Calculated properties

Q: What does binary-encounter-Bethe (BEB) theory on Hartree-Fock orbitals with an ωB97M-V threshold give for gaseous ReOF5 (name: pentafluorooxorhenium) (remark: not checked against measurements; Hartree-Fock's electronic state may differ from DFT's)?
A: The Maxwell-averaged electron ionisation rate coefficient ⟨σv⟩ at T$_e$ = 2 eV is 1.1e-17 m³/s, the Maxwell-averaged electron ionisation rate coefficient ⟨σv⟩ at T$_e$ = 3 eV is 2.2e-16 m³/s, the Maxwell-averaged electron ionisation rate coefficient ⟨σv⟩ at T$_e$ = 5 eV is 3.1e-15 m³/s and the Maxwell-averaged electron ionisation rate coefficient ⟨σv⟩ at T$_e$ = 10 eV is 3e-14 m³/s.